Calculated properties

monoclinic K₂VI₅ [C2] | r2SCAN+U+rVV10 | m*_DOS (electrons): 7.7 m₀ | effective density of states in the conduction band at 300 K: 5.3e+20 cm^-3 | gap to the next-higher conduction band in the same spin channel: 0.03 eV | effective hole mass: 7.6 m₀ | hole DOS effective mass: 11 m₀ | hole effective density of states (Nv) at 300 K: 9.2e+20 cm^-3